DFT results

At the HSE06 level, zircon-type TiSiO4 shows an average volume per atom of 9.6 Å^3/atom.
At the r2SCAN+rVV10 level, orthorhombic MnFeIr4Co2 [Pmmm, No. 47] (2/2 SL) (remark: not the ground state; doubtful) shows an average volume per atom of 12.9 Å^3/atom.